Simulation summary

Cu5O4(PO4)2 (P-1), (100) surface, ending in O (out of 3 O) over O, half a plane of P, 2 O (out of 3 O) and O
functional: DFT-r2SCAN
ESS − EV (filled surface states): 0.12 eV
onset of empty surface states below the bulk CB edge: 0.15 eV
mean in-plane tensile surface stress: 0.5 N/m

thortveitite-type scandium digermanate (010), outermost layer Sc, subsurface 2 O
functional: DFT-r2SCAN
ESS − EV (filled surface states): 0.65 eV
mean in-plane tensile surface stress: 0.1 N/m

zinc molybdenum oxide ZnMo2O7 (#4), (101) surface, outermost layer O, subsurface O and Mo
functional: DFT-r2SCAN
ESS − EV (filled surface states): 0.26 eV
mean in-plane tensile surface stress: 0.1 N/m

AlPO4·2H2O (001) (#14), outermost layer half a layer of H, subsurface O
functional: DFT-r2SCAN
ESS − EV (filled surface states): 0.58 eV
mean in-plane tensile surface stress: 1.1 N/m